Computed values

r²SCAN predicts that interfacial H in the Ru(0001)/Ti-TiN(111) coincidence interface (Ti-terminated TiN) (preferred interstitial site, one solute in every 1.01 nm², 16:13 surface cells coincident, 13.9° twist, TiN lattice strained by 0.3% and 0.3%) (remark: not checked against measurements; an idealized interface, with no sites tried inside the TiN) has an E_seg relative to an interstitial site in bulk Ru (negative if bound) of -0.52 eV.

RPBE predicts that B at the [1-100](11-21) STGB in hcp Ru (tilt axis [1-100], boundary plane (11-21)) (one impurity atom per 0.84 nm²) (remark: the same calculation in r2SCAN missed its lab check) has a minimum segregation energy over all sites, relative to an interstitial site in bulk Ru (negative if bound) of -0.32 eV.

r2SCAN+rVV10 gives O dopant at the coincidence-site-lattice interface between Ru(0001) and two stacked graphene sheets (substituting on the most open Ru site, one solute atom per 0.82 nm², matched at 13:16 surface cells, rotated by 13.9°, graphene strained by -1% and -1%) (remark: not checked against measurements; an idealized interface, with no sites tried inside the graphene; the solute relaxes over 1 Å off that site) an E_seg relative to an interstitial site in bulk Ru (negative if bound) of -1.92 eV.

r²SCAN predicts that O at the coincidence interface of Ru(0001) with O-terminated α-quartz SiO2(0001) (preferred interstitial site, one solute in every 0.82 nm², 13:4 surface cells coincident, 13.9° twist, SiO2 lattice strained by -0.9% and -0.9%) (remark: not checked against measurements; an idealized interface, with no sites tried inside the SiO2) has an E_seg relative to an interstitial site in bulk Ru (negative if bound) of -3.42 eV.

r²SCAN gives C at the Ru(0001)/Si-terminated 3C-SiC(111) coincidence interface (one solute per 0.76 nm² of interface, lattice-matched at 4:3 surface cells with a 30° twist, mismatch strain of 1.4% and 1.4% taken up by SiC) (remark: not checked against measurements; an idealized interface, with no sites tried inside the SiC) a minimum segregation energy over all sites, relative to an interstitial site in bulk Ru (negative if bound) of -0.64 eV.

GGA-PBEsol gives C impurity at the Ru(0001)/Ti(0001) CSL interface (1 solute per 1.01 nm², 16:13 surface unit cell match, twist angle 13.9°, Ti strain 2.2% and 2.2%) (remark: not checked against measurements; an idealized interface, with no sites tried inside the Ti; a lower, rearranged form isn't counted) a minimum segregation energy over all sites, relative to an interstitial site in bulk Ru (negative if bound) of -2.10 eV.